{"compound": "Ir₂In₃(0001) surface", "space_group": "No. 164", "system": "11.0 Å thick", "method": "PBEsol", "N(E) within ~0.2 eV of EF [states/eV per atom]": 0.557}
{"compound": "BaY₃Ru", "space_group": "No. 194", "system": "neutral V_{Y}, vs. pure elements, 30 atoms/cell", "method": "r²SCAN+D3(BJ)", "remark": "doubtful: it includes the strain energy of another functional's geometry", "formation energy E_f [eV]": 2.50}
{"compound": "La₄MnOS₆", "space_group": "No. 186", "method": "DD-RSH-CAM", "remark": "not the ground state", "calculated widest DOS gap near the Fermi level EF [eV]": 3.664, "calculated energy gap between occupied and unoccupied states [eV]": 3.664, "maximum site-projected spin moment [Bohr magnetons]": 4.608}
{"compound": "CaIn₂Ge₂", "space_group": "No. 164", "method": "PET-OMat-S (machine-learned potential)", "C44 [GPa]": 15.79, "polycrystalline Poisson's ratio ν (Hill average)": 0.281, "isotropic aggregate VP [km/s]": 3.483, "transverse wave speed cT in a polycrystalline solid [km/s]": 1.923, "Debye temperature from elastic wave velocities [K]": 215.7}
{"compound": "Sr₂Au₅Al₅", "space_group": "No. 47", "system": "Ga_{Al} (next to 3 Al and 5 Au), on 1 of 10 sublattice sites", "method": "PBEsol", "N(E) within ~0.4 eV of EF [states/eV per atom]": 0.375}
{"compound": "Sn2Pt2S3Se5", "space_group": "P3m1", "system": "neutral Sn vacancy (site 2 of 2), 48-atom cell", "method": "r²SCAN+rVV10", "average outward displacement of the defect's nearest neighbors [Å]": 0.166, "largest atomic shift in the host crystal [Å]": 0.505}
{"compound": "Ag₂Cu₃", "space_group": "No. 139", "method": "r²SCAN+SOC", "remark": "doubtful: it includes the strain energy of another functional's geometry", "heat of formation [eV per atom]": 0.07}
{"compound": "Zr8Pt2InGa5", "space_group": "I4/mmm", "method": "r2SCAN", "mean atomic volume [Å³/atom]": 18.9}
{"compound": "KOsOBr₄", "space_group": "No. 12", "system": "isolated sheet, number of layers: 1", "method": "r²SCAN+rVV10", "electron work function [eV]": 6.60}
{"compound": "K3N", "space_group": "P63/mcm", "system": "P substituting for N, 25% P", "method": "r2SCAN", "N(E) within ~0.4 eV of EF [states/eV per atom]": 0.771}
{"compound": "SrAg₃Ga₂", "space_group": "No. 12", "method": "PBEsol", "N(E) within ~0.4 eV of EF [states/eV per atom]": 0.442, "polycrystalline shear modulus in the Voigt-Reuss-Hill approximation [GPa]": 19.09, "isotropic Young's modulus in the Voigt–Reuss–Hill (VRH) scheme [GPa]": 52.12, "polycrystalline Poisson's ratio ν (Hill average)": 0.365, "isotropic aggregate VP [km/s]": 3.490, "transverse wave speed cT in a polycrystalline solid [km/s]": 1.611}
{"compound": "YInSe₃(11-20) surface", "space_group": "No. 161", "system": "10.6 Å thick", "method": "vdW-DF-C09", "ionisation energy [eV]": 5.85}
{"compound": "Ca₂PtAu", "space_group": "No. 123", "method": "r²SCAN+SOC", "remark": "doubtful", "N(E) within ~0.2 eV of EF [states/eV per atom]": 0.430}
{"compound": "cubic TiAl₃", "system": "Pb_{Ti}, 25% Pb-doped", "method": "PBEsol+DMFT", "long-time d-shell moment in the paramagnet (maximum over sites) [Bohr magnetons]": 0.157, "highest instantaneous on-site magnetic moment of the d electrons [Bohr magnetons]": 1.662}
{"compound": "BaCaSn₂O₆", "space_group": "No. 31", "system": "N_{O} (site 1 of 4), on 1 of 24 sublattice sites", "method": "MACE-MPA-0 (machine-learned potential)", "substitutional energy [eV]": 4.92}
{"compound": "IrCuAl₂", "space_group": "No. 67", "system": "Pb_{Ir}, 12.5% Pb-doped", "method": "r2SCAN", "N(E) within ~0.4 eV of EF [states/eV per atom]": 0.262}